Crystal; Space group; System; Method; Remark; CBM effective mass [m_0]; experimental value
Y3GaO6; R3; -; r²SCAN; -; 0.48; -
Ba3HfSn2O9; P4/mmm; -; PBE; -; 0.23; -
cubic diamond (carbon); -; -1% equibiaxial strain in (001); PBEsol; -; 0.39; unstrained C (diamond, Fd-3m): electron mass 0.386 m_e (single crystal, conductivity, time-resolved cyclotron resonance)
Ga3P2N; Cc; [100] axis strained by +3%, remaining dimensions unchanged; PBEsol; -; 0.10; -
AlB5P6; Cm; -1.6% strain applied along the [100] axis; GFN1-xTB (tight binding); -; 0.47; -
Zn2Al2O5; P63/mmc; -3% biaxial strain in the (10-10) plane, other dimensions held; PBEsol; -; 0.33; -
Na2TaNbO6; R-3; -; PBE; doubtful; 0.48; -
KBiZr2O6; C2/m; +1.5% equibiaxial strain in (010); PBE; -; 1.26; -
B5P3As2; R3m; +2% equibiaxial strain in (0001); r²SCAN; -; 0.33; -
Li6ZnS4; P6_3mc; -; r2SCAN+D3(BJ); -; 0.37; -
CuGaAsCl; I2_12_12_1; at a pressure of 8 GPa; PBE+D3(BJ); -; 0.14; -
MgSO4; Cmcm; -1.5% uniaxial strain along [010]; LDA; -; 0.50; -
BaCa2Ti3O9; Cmmm; same cell size and shape as BaSr2Ti3O9; PBEsol; -; 0.55; -
α-vanadium(V) oxide; Pmmn; -0.5% equibiaxial strain in (100); PBEsol; -; 2.67; -
Cs4CdNi3F12; R-3m; +1.2% equibiaxial strain in (0001); PBEsol; doubtful; 7.12; -
CdHgZn2S4; P3m1; at a pressure of 6 GPa; PBE; -; 0.12; -